Computed values

PBEsol predicts that NaAlPoTe (space group Ima2) has an electron effective mass of 0.26 m_e.

optB88-vdW predicts that Ca2SnSe3 (space group #164) has a lowest q = 0 optical phonon frequency ν_opt (minus sign if imaginary) of 61.47 cm⁻¹.

SevenNet-l3i5 (machine-learned potential) gives MgHgZnCdTe4 (space group #8) (ε_biax = -3% in the (010) plane) a total energy per atom referenced to zero strain of 9.516 meV atom⁻¹ and a half-trace of the in-plane stress tensor (compression negative) of -1.413 GPa.

PET-OMat-S (machine-learned potential) gives TiPtCoAl (space group F-43m) (remark: not the ground state) a polycrystalline longitudinal elastic wave velocity vl of 5.210 km s⁻¹, a transverse acoustic velocity vT in polycrystalline form of 2.643 km s⁻¹ and an elastic Debye temperature θD of 364.7 K.